Calculated properties

We ran r2SCAN on P42/nmc tetragonal Hf₀.₅Zr₀.₅O₂ containing 6.25% silicon on the metal sites (polar-phase (001) in-plane lattice, ε_∥ = +2%, this phase in its lowest-energy epitaxial orientation, single quasirandom Hf₁₅Zr₁₅Si₂O₆₄ supercell) (remark: the same calculation in r2SCAN+rVV10 missed its lab check; the tetragonal cell is distorted, and is tetragonal only on average) and found that its energy with respect to the monoclinic-phase film is 44.5 meV per formula unit.